DFT results

Crystal & Case & Theory & Fermi-referenced O 1s XPS binding energy calibrated to a single measured peak [eV] \\
\hline
adsorbate-free Rh(111) & O atom (bonded to C, and to Rh of the surface) of intact adsorbed acetic acid, adsorbate coverage of 1.01 per nm² & RPBE ΔSCF on r2SCAN+rVV10 geometries & 532.05 \\